Simulation summary

At the PBEsol (partly with r2SCAN force constants) + T-matrix and Boltzmann transport level, a substitutional platinum dopant in Si (defect charge +1, spin moment 1 μB, 1×10²⁰ defects per cm³, phonon-electron scattering not included) (remark: the same calculation in r2SCAN missed its lab check on dopants that give free carriers; leaves out scattering by the defect's spin or reorientation; rough, as its electronic state depends on the k-points) shows a lattice thermal conductivity at 300 K (with only the defect's mass change) of 50.7 W/(m K) and a lattice thermal conductivity at 300 K (with only the defect's force-constant change) of 51.0 W/(m K).